Computed values

GeSSe [P3m1]; PBE+D3(BJ); second-order elastic constant C44 11.68 GPa; Poisson's ratio (Hill) 0.253
ZrMoN2 [P-6m2]; PET-OMAD-S (machine-learned potential); second-order elastic constant C44 158.1 GPa; Poisson's ratio (Hill) 0.241; aggregate compressional wave velocity VP 7.915 km s⁻¹; shear sound speed (polycrystalline) 4.622 km s⁻¹; θD from the mean sound velocity 689.8 K
ordered InAs0.4Sb0.6 [I-4m2]; PET-OMAD-S (machine-learned potential); second-order elastic constant C44 29.20 GPa; Poisson's ratio (Hill) 0.296; Vickers hardness predicted by an empirical model 3.271 GPa; aggregate compressional wave velocity VP 3.635 km s⁻¹; shear sound speed (polycrystalline) 1.957 km s⁻¹; θD from the mean sound velocity 204.9 K
ordered In0.4Ga0.4Al0.2P [R3m]; MACE-MPA-0 (machine-learned potential); second-order elastic constant C44 30.99 GPa; Poisson's ratio (Hill) 0.297; Vickers hardness predicted by an empirical model 5.441 GPa; aggregate compressional wave velocity VP 5.619 km s⁻¹; shear sound speed (polycrystalline) 3.019 km s⁻¹; θD from the mean sound velocity 352.2 K
TiCrN2 [P4/mmm]; MACE-MPA-0 (machine-learned potential); second-order elastic constant C44 67.50 GPa
BaGaO2F [P4/mmm]; r²SCAN+rVV10; second-order elastic constant C44 89.89 GPa; Poisson's ratio (Hill) 0.248; aggregate compressional wave velocity VP 6.300 km s⁻¹; shear sound speed (polycrystalline) 3.649 km s⁻¹; θD from the mean sound velocity 515.7 K
Si3Ge [P-4m2]; GFN1-xTB (tight binding); second-order elastic constant C44 52.38 GPa
PbSn4Se5 [I4/mmm]; DFT (LDA); second-order elastic constant C44 20.17 GPa; Poisson's ratio (Hill) 0.257; aggregate compressional wave velocity VP 3.919 km s⁻¹; shear sound speed (polycrystalline) 2.241 km s⁻¹; θD from the mean sound velocity 250.6 K
ordered Hf0.5Ti0.5N [P4/nmm]; PET-OMAD-S (machine-learned potential); second-order elastic constant C44 106.6 GPa; Poisson's ratio (Hill) 0.249; aggregate compressional wave velocity VP 6.655 km s⁻¹; shear sound speed (polycrystalline) 3.845 km s⁻¹; θD from the mean sound velocity 580.6 K
PtCu4 [R-3m]; MEAM (force field); second-order elastic constant C44 43.00 GPa
Ag4CuAl5 [P-6m2]; PET-OMat-S (machine-learned potential); second-order elastic constant C44 33.39 GPa
corundum-type In2O3 [R-3c]; MACE-MPA-0 (machine-learned potential); second-order elastic constant C44 60.37 GPa; Poisson's ratio (Hill) 0.320; aggregate compressional wave velocity VP 5.801 km s⁻¹; shear sound speed (polycrystalline) 2.984 km s⁻¹; θD from the mean sound velocity 420.6 K